compound & space group & case & method & remark & result \\
\hline
Hg$_3$Mg$_3$S$_5$Te & P3m1, trigonal & on the lattice of Cd3Mg3S5Te & SCAN+rVV10 & - & theoretical band gap 0.00 eV \\
mercury telluride & F-43m, cubic & -1.5% biaxial strain in the (001) plane & PBEsol & - & lowest optical phonon at the zone centre (negative if imaginary) 111.8 cm⁻¹ \\
Ba4Zn2AsP3 & Cm & - & r²SCAN & - & highest zone-centre vibration of the computed cell 268.2 cm⁻¹; energy of mixing from Ba2ZnAs2 and Ba2ZnP2 in the Ibam structure 1.599 meV/atom \\
ZrTiV$_{10}$ & C2/m, monoclinic & - & optB88-vdW & - & density of states within about 0.4 eV of the Fermi level 1.658 states/eV per atom \\
TiMoAl$_4$ & Amm2, orthorhombic & - & r²SCAN & - & formation energy -0.34 eV/atom \\
Mg$_3$CdSe$_4$ & Cm, monoclinic & - & revM11 & - & theoretical band gap 7.56 eV \\
Cs$_5$CuO$_2$Te & P4/mmm, tetragonal & - & r2SCAN+D3(BJ)-ATM & doubtful & mean electronic relative permittivity 3.524; long-wavelength refractive index (mean over directions) 1.877 \\
Hf$_2$AlSiGe & Imm2, orthorhombic & - & r2SCAN+SOC & - & volume 17.1 Å³/atom \\
9R perovskite barium metasilicate & - & -3% uniaxial strain along [1-100] & r²SCAN & - & volume 11.6 Å³/atom \\
AlB$_2$P$_2$As & Imm2, orthorhombic & - & N12 & doubtful & mean electron effective mass 0.32 m_e \\
La3In2Ga & P-3m1 & +0.75% uniaxial strain along [11-20] & r²SCAN & without LO-TO splitting & highest zone-center phonon frequency 143 cm-1 \\
magnesium niobate & C2/m, monoclinic & - & r²SCAN & - & lowest optical phonon at the zone centre (negative if imaginary) -91.22 cm⁻¹; long-wavelength refractive index (mean over directions) 2.031 \\